Computed values

According to transition-state theory on ωB97M-V//r2SCAN+rVV10, the reaction O-[C3H9Si]* + MoO2Cl2 → O-MoOCl2(O[C3H9Si])* at a full inhibitor layer of (dimethylamino)trimethylsilane (bound by SiMe3(NMe2) + H* → SiC3H9* + C2H7N; 3.1 per nm²), less one molecule per cell, on m-HfO2(-111) with surface hydroxyls present as bridging OH (2.3 nm⁻²) and terminal OH (2.3 nm⁻²) (supercell area 1.31 nm², p_gas = 10 Pa) (remark: not checked against measurements; a higher saddle may lie on the way; the product can fall back, so it assumes a further step that takes 1 s; the reference layer relaxed to a lower form; with estimated vibrations) has a log10(net TOF / s⁻¹) at 250 °C, without competing reactions of -1.9, a log10(net TOF / s⁻¹) at 400 °C, without competing reactions of -1.5 and a log10(net TOF / s⁻¹) at 550 °C, without competing reactions of -2.4.
According to transition-state theory on optB88-vdW//r2SCAN+rVV10, the reaction [C6H6N]* + GaCl3 → Cl* + [C6H6N]GaCl2 at a full inhibitor layer of aniline (bound by aniline → C6H6N* + ½ H2; 4.5 per nm²) on bare TiN(100) (1.78 nm² cell, gas at 10 Pa) (remark: not checked against measurements; an unconfirmed saddle; its electronic state is in doubt; with estimated vibrations) has a log10(net TOF / s⁻¹) at 150 °C, without competing reactions of -8.9, a log10(net TOF / s⁻¹) at 250 °C, without competing reactions of -7.3 and a log10(net TOF / s⁻¹) at 350 °C, without competing reactions of -6.2.